First-principles data

formula; space group; case; method; remark; formation enthalpy [eV per atom]; observed
CrVO4-type indium orthophosphate; Cmcm; -; LDA; doubtful: it includes the strain energy of another functional's geometry; -2.31; -
trigonal ordered In₀.₅Ga₀.₅O; P3m1; -; PBE+D3(BJ); -; -1.33; -
tetragonal Ti₂ZrSnO₈; I4̄; -; PBEsol; -; -2.84; -
monoclinic ZrO2; P21/c; -; PBE; -; -3.44; formation enthalpy = -258.5 kcal/mol (monoclinic, 298 K)
Mo3Se5S; -; sheet; PET-MAD-S 1.6 (machine-learned potential); -; -0.78; -
tetragonal Ba₂TiNbO₆; P4/mmm; -; PBEsol; -; -3.11; -
trigonal InAl₂BP₄; P3m1; -; MS2; doubtful: it includes the strain energy of another functional's geometry; -0.27; -
orthorhombic ordered Hf₀.₂₅Zr₀.₅Ti₀.₂₅O₂; C222; -; PBE; doubtful: it includes the strain energy of another functional's geometry; -3.33; -